r2SCAN gives YScPdPt (F-43m, no. 216) a real part ε_1 of the complex permittivity for 633 nm light of -5.3 and an imaginary part of the dielectric constant at a wavelength of 633 nm of 9.5.

r2SCAN predicts that CrIrGa2 (Fm-3m) has a Cr-projected spin moment magnitude from a calculation with spin-orbit coupling of 3.22 μ_B and a net spin moment with SOC of 3.29 μB per formula unit.

r2SCAN gives Ca2Pd3PtAs4 (P-4m2) a formation enthalpy of -0.77 eV per atom.

r2SCAN predicts that Sr4GaAl3 (Pmm2) has an imaginary dielectric function ε_2 (interband only) at 0.5 eV of 23, an imaginary dielectric function ε_2 (interband only) at 0.75 eV of 17, an imaginary dielectric function ε_2 (interband only) at 1 eV of 18, an imaginary dielectric function ε_2 (interband only) at 1.25 eV of 21, an imaginary dielectric function ε_2 (interband only) at 1.5 eV of 15 and an imaginary dielectric function ε_2 (interband only) at 2 eV of 11.